compound  case  method  remark  decimal log of the ratio of uptake rates on TiN(100) and on SiO2 at 250 °C  decimal log of the ratio of uptake rates on TiN(100) and on SiO2 at 400 °C  decimal log of the ratio of uptake rates on TiN(100) and on SiO2 at 550 °C
pristine TiN(100) against an amorphous SiO2 surface carrying 4.1 OH groups per nm²  initial uptake of MoOF4 after the inhibitor aniline (100 Pa; a full layer wherever it stays), precursor pressure of 10 Pa  transition-state theory on rev-vdW-DF2//r2SCAN+rVV10 (no better than guessing on published processes)  this method missed its lab check on sticking probabilities; first steps on ideal surfaces, not a film's selectivity; one patch of a glass that a learned potential made; the slab has a lower form; this approach missed its lab check on selectivity; uptake on TiN(100) is rough  -11.6  -8.9  -7.1